Simulation summary

Ru₃CoEr₂Ge₄ (P4̄m2) by r²SCAN → bulk modulus B 147 GPa
Ti2C (Fd-3m) by r²SCAN → calculated band-gap energy 0.00 eV
anti-Ruddlesden-Popper Sr₄P₂O (I4/mmm) by QSGW → minimum direct band gap (QSGW) 2.88 eV
ZnNbTi₂ (P4/mmm), (110) surface by r²SCAN → work function Φ 4.34 eV